DFT results

Task: estimate the DFT (r2SCAN) result for VS (space group Cmcm).
Answer: mean on-site interatomic force constant (IFC) for V 136 N/m and mean on-site interatomic force constant (IFC) for S 163 N/m

Q: What does DFT (r2SCAN) give for ZrCu₂P₂ (space group P3̄m1)?
A: The Tc (μ* = 0.10) is 0.00 K and the Tc (μ* = 0.16) is 0.00 K.

Task: estimate the r2SCAN+rVV10 result for Sr5OSe4 (space group I4).
Answer: mean on-site interatomic force constant (IFC) for Sr 85 N/m, mean on-site interatomic force constant (IFC) for O 54 N/m and mean on-site interatomic force constant (IFC) for Se 84 N/m

Task: estimate the DFT (r2SCAN) result for Ca4TaN4 (space group P-1) (remark: without LO-TO splitting).
Answer: highest-frequency Γ mode without LO–TO splitting 787 cm^-1